Simulation summary

HfNb2C3 [P-3m1, trigonal]
functional: r2SCAN
shear modulus: 212 GPa
Young's modulus: 511 GPa
Poisson ratio: 0.21
density: 9.52 g/cm³
hydrostatic bulk modulus: 289 GPa
universal anisotropy index: 0.10

Ca4Ni3Cu [Pmm2]
functional: r2SCAN
shear modulus: 22.6 GPa
Young's modulus: 58.0 GPa
Poisson ratio: 0.28
density: 3.74 g/cm³
hydrostatic bulk modulus: 44.3 GPa
universal anisotropy index: 0.41

C6H9N5O4 [P-1, triclinic]
functional: r²SCAN+rVV10
shear modulus: 8.6 GPa
Young's modulus: 22.5 GPa
Poisson ratio: 0.31
density: 1.68 g/cm³
hydrostatic bulk modulus: 15.8 GPa
universal anisotropy index: 6.8

Y2Mg3In3 [Pmmm, orthorhombic]
functional: r2SCAN
shear modulus: 37.7 GPa
Young's modulus: 92.1 GPa
Poisson ratio: 0.22
density: 5.12 g/cm³
hydrostatic bulk modulus: 54.9 GPa
universal anisotropy index: 0.70